Crystal; Case; Method; Remark; Result
polar orthorhombic (Pca21) Hf0.5Zr0.5O2 with Lu on 6.25% of the cation sites and compensating vacancies on 1.56% of the O sites; (111) film at -2% biaxial strain, one quasi-random Hf15Zr15Lu2O63 cell, uniform polarization reversal through the tetragonal structure; r²SCAN+rVV10; -; "volume per cation site at the transition state 33.28 Å3; calculated energy gap (at the transition state) 4.16 eV"
wurtzite AlN with Ca on 16.7% of the cation sites and Zr on 16.7% of the cation sites; (0001) film at -3% biaxial strain, one quasi-random Al32Ca8Zr8N48 cell, uniform polarization reversal through the layered hexagonal structure; r²SCAN+rVV10; -; "volume per cation site at the transition state 24.75 Å3; c/a ratio at the saddle point 1.734; calculated energy gap (at the transition state) 1.74 eV"
polar orthorhombic (Pca21) HfO2 with Y on 6.25% of the cation sites and compensating vacancies on 1.56% of the O sites; (001) film at 0% biaxial strain, one quasi-random Hf30Y2O63 cell, uniform polarization reversal with the polar and spacer layers swapping roles; r²SCAN+rVV10; -; "volume per cation site at the transition state 33.49 Å3; calculated energy gap (at the transition state) 4.32 eV"
wurtzite AlN with Sr on 8.33% of the cation sites and Sn on 8.33% of the cation sites; stress-free, one quasi-random Al40Sr4Sn4N48 cell, uniform polarization reversal through the layered hexagonal structure; r²SCAN+rVV10; -; "volume per cation site at the transition state 21.80 Å3; c/a ratio at the saddle point 1.287; calculated energy gap (at the transition state) 2.15 eV"
zinc and tin co-doped zinc blende AlN, 4.17 at.% Zn and 4.17 at.% Sn on the cation sublattice; zero external stress, random alloy modelled by one Al44Zn2Sn2N48 SQS; r²SCAN+rVV10; -; V per cation 21.25 Å3
polar orthorhombic (Pca21) HfO2 with Be on 3.12% of the cation sites and compensating vacancies on 1.56% of the O sites; (111) film at 0% biaxial strain, one quasi-random Hf31BeO63 cell, lowest unconstrained path found for polarization reversal in 32 formula units; r²SCAN+rVV10; -; "volume per cation site at the transition state 33.04 Å3; calculated energy gap (at the transition state) 4.79 eV"
ZrO2 + 12.5 at.% Y (cation basis), orthorhombic Pbca, antipolar, with 3.12% of O sites empty to balance the dopant charge; lattice-matched to the polar phase's (001) plane under -2% biaxial strain, own minimum-energy orientation, cation disorder from a single Zr28Y4O62 SQS; r²SCAN+rVV10; -; "V per cation 34.28 Å3; σ_∥ (mean in-plane stress, tensile positive) -1.5 GPa"
wurtzite-structure GaN with 33.3% of its cation sites occupied by Lu; (0001) film under -1% biaxial strain, one quasirandom Ga32Lu16N48 supercell, lowest of the unconstrained polarization-reversal paths found, 48 f.u. reversed; r²SCAN+rVV10; -; "volume per cation site at the transition state 25.77 Å3; c/a ratio at the saddle point 1.620; calculated energy gap (at the transition state) 2.20 eV"
polar orthorhombic (Pca21) Hf0.5Zr0.5O2 with Sr on 3.12% of the cation sites and compensating vacancies on 1.56% of the O sites; (111) film at 0% biaxial strain, one quasi-random Zr16Hf15SrO63 cell, uniform polarization reversal with the polar and spacer layers swapping roles; r²SCAN+rVV10; -; "volume per cation site at the transition state 33.82 Å3; calculated energy gap (at the transition state) 4.30 eV"
Pca2_1 HfO2:Sr with 3.12% Sr on the cation sublattice and 1.56% compensating plus 1.56% uncompensated V_O on the O sublattice; zero external stress, random alloy modelled by one Hf31SrO62 SQS; r²SCAN+rVV10; -; "V per cation 33.25 Å3; average polar distortion amplitude per anion, measured from the fluorite positions 0.284 Å"
polar orthorhombic (Pca21) HfO2 with Tm on 6.25% of the cation sites and compensating vacancies on 1.56% of the O sites; stress-free, one quasi-random Hf30Tm2O63 cell; r²SCAN+rVV10; -; "V per cation 33.42 Å3; average polar distortion amplitude per anion, measured from the fluorite positions 0.273 Å"
ZrO2 + 12.5 at.% Ga (cation basis), orthorhombic Pbca, antipolar, with 3.12% of O sites empty to balance the dopant charge; lattice-matched to the polar phase's (001) plane under -2% biaxial strain, own minimum-energy orientation, cation disorder from a single Zr28Ga4O62 SQS; r²SCAN+rVV10; -; "V per cation 33.20 Å3; σ_∥ (mean in-plane stress, tensile positive) 0.8 GPa"
beryllium and hafnium co-doped zinc blende AlN, 25 at.% Be and 25 at.% Hf on the cation sublattice; zero external stress, random alloy modelled by one Al24Be12Hf12N48 SQS; r²SCAN+rVV10; -; V per cation 21.69 Å3
polar Pca2₁ phase of HfO2 with 6.25 cat.% Y and 6.25 cat.% V; cell relaxed to zero stress, single Hf28Y2V2O64 SQS, all units switched together via the tetragonal structure; r²SCAN+rVV10; the tetragonal structure is distorted; "volume per cation site at the transition state 33.62 Å3; calculated energy gap (at the transition state) 2.38 eV"
Mg and Hf co-doped wurtzite AlN (8.33% and 8.33% of cation sites, respectively); (0001) film under -1% biaxial strain, one quasirandom Al40Mg4Hf4N48 supercell, lowest of the unconstrained polarization-reversal paths found, 48 f.u. reversed; r²SCAN+rVV10; -; "volume per cation site at the transition state 21.83 Å3; c/a ratio at the saddle point 1.630; calculated energy gap (at the transition state) 2.79 eV"
polar orthorhombic (Pca21) HfO2 with Sc on 12.5% of the cation sites and compensating vacancies on 3.12% of the O sites; (111) film under -2% biaxial strain, one quasirandom Hf28Sc4O62 supercell, lowest of the unconstrained polarization-reversal paths found, 32 f.u. reversed; r²SCAN+rVV10; -; "volume per cation site at the transition state 32.39 Å3; calculated energy gap (at the transition state) 4.67 eV"
polar orthorhombic (Pca21) Hf0.5Zr0.5O2 with Cr on 12.5% of the cation sites and compensating vacancies on 3.12% of the O sites; stress-free, one quasi-random Hf14Zr14Cr4O62 cell, lowest unconstrained path found for polarization reversal in 32 formula units; r²SCAN+rVV10; the saddle is unconfirmed; "volume per cation site at the transition state 33.16 Å3; calculated energy gap (at the transition state) 2.01 eV"
polar orthorhombic (Pca21) HfO2 with Y on 12.5% of the cation sites and compensating vacancies on 3.12% of the O sites, with the dopants filling adjacent cation planes in turn, normal to the polar phase's b axis; stress-free, Hf28Y4O62 cell, lowest unconstrained path found for polarization reversal in 32 formula units; r²SCAN+rVV10; -; "volume per cation site at the transition state 33.92 Å3; calculated energy gap (at the transition state) 4.44 eV"
tetragonal (P42/nmc) HfO2 with Al on 3.12% of the cation sites and H on 1.56% of the anion sites; stress-free, one quasi-random Hf31AlO63H cell; r²SCAN+rVV10; the tetragonal cell is distorted, and is tetragonal only on average; V per cation 33.16 Å3
Zn and Zr co-doped wurtzite AlN (8.33% and 8.33% of cation sites, respectively); biaxially strained (+2%) (0001) film, single Al40Zn4Zr4N48 SQS, coherent polarization reversal through the layered hexagonal phase; r²SCAN+rVV10; -; "volume per cation site at the transition state 19.99 Å3; c/a ratio at the saddle point 1.373; calculated energy gap (at the transition state) 2.21 eV"
polar orthorhombic (Pca21) Hf0.5Zr0.5O2 with Er on 6.25% of the cation sites and compensating vacancies on 1.56% of the O sites; clamped to the polar phase's (001) plane at 0% biaxial strain, in its own lowest orientation, one quasi-random Hf15Zr15Er2O63 cell; r²SCAN+rVV10; -; "V per cation 33.83 Å3; σ_∥ (mean in-plane stress, tensile positive) 0.0 GPa"
polar orthorhombic (Pca21) HfO2 with Sc on 6.25% of the cation sites and compensating vacancies on 1.56% of the O sites; (001) epitaxial film, biaxial strain of -2%, alloy modelled by one Hf30Sc2O63 SQS, spatially uniform switching where the spacer layers turn polar and the polar layers turn into spacers; r²SCAN+rVV10; -; "volume per cation site at the transition state 32.18 Å3; calculated energy gap (at the transition state) 4.51 eV"
polar orthorhombic (Pca21) HfO2 with N on 3.12% of the anion sites and compensating vacancies on 1.56% of the O sites; Hf32O61N2 supercell in its lowest-energy orientation, clamped to the 0% biaxially strained (001) plane of the polar phase; r²SCAN+rVV10; -; "V per cation 33.21 Å3; σ_∥ (mean in-plane stress, tensile positive) 0.0 GPa"
polar Pca2₁ phase of HfO2 with 6.25 cat.% La and 6.25 cat.% Ta; film orientation (001), biaxial strain 0%, one Hf28La2Ta2O64 SQS, switching path: uniform, via Pbcm, oxygen through the cation planes; r²SCAN+rVV10; -; "volume per cation site at the transition state 33.11 Å3; calculated energy gap (at the transition state) 4.16 eV"
Sn-doped polar orthorhombic ZrO2 (Pca2₁) with Sn on 6.25% of cation sites; biaxially strained (0%) (001) film, single Zr30Sn2O64 SQS, coherent polarization reversal through the tetragonal structure; r²SCAN+rVV10; -; "volume per cation site at the transition state 33.99 Å3; calculated energy gap (at the transition state) 4.46 eV"
polar orthorhombic (Pca21) ZrO2 with La on 6.25% of the cation sites and Ta on 6.25% of the cation sites; (001) film at +2% biaxial strain, one quasi-random Zr28La2Ta2O64 cell, lowest unconstrained path found for polarization reversal in 32 formula units; r²SCAN+rVV10; -; "volume per cation site at the transition state 35.78 Å3; calculated energy gap (at the transition state) 4.34 eV"
non-polar orthorhombic (Pbcn) HfO2 with Se on 1.56% of the anion sites; stress-free, Hf32O63Se cell; r²SCAN+rVV10; -; V per cation 36.81 Å3
B1-phase ZnO with Na occupying 4.17% and Ga occupying 4.17% of cation sites; zero external stress, random alloy modelled by one Zn44Na2Ga2O48 SQS; r²SCAN+rVV10; -; V per cation 19.32 Å3
zinc and hafnium co-doped zinc blende Al0.67Sc0.33N, 4.17 at.% Zn and 4.17 at.% Hf on the cation sublattice; zero external stress, random alloy modelled by one Al28Sc16Hf2Zn2N48 SQS; r²SCAN+rVV10; -; V per cation 23.74 Å3
wurtzite AlN:Si with 6.25% cation-site substitution and 2.08% of cation sites vacant for charge compensation; (0001) film under +3% biaxial strain, one quasirandom Al44Si3N48 supercell, lowest of the unconstrained polarization-reversal paths found, 48 f.u. reversed; r²SCAN+rVV10; -; "volume per cation site at the transition state 21.58 Å3; c/a ratio at the saddle point 1.539; calculated energy gap (at the transition state) 3.21 eV"
polar orthorhombic (Pca21) Hf0.75Zr0.25O2 with Ca on 6.25% of the cation sites and compensating vacancies on 3.12% of the O sites; zero external stress, random alloy modelled by one Hf23Zr7Ca2O62 SQS; r²SCAN+rVV10; -; "V per cation 33.63 Å3; average polar distortion amplitude per anion, measured from the fluorite positions 0.268 Å"
polar orthorhombic (Pca21) HfO2 with Sr on 6.25% of the cation sites and compensating vacancies on 3.12% of the O sites; clamped to the polar phase's (001) plane at 0% biaxial strain, in its own lowest orientation, one quasi-random Hf30Sr2O62 cell; r²SCAN+rVV10; -; "V per cation 33.62 Å3; σ_∥ (mean in-plane stress, tensile positive) 0.0 GPa"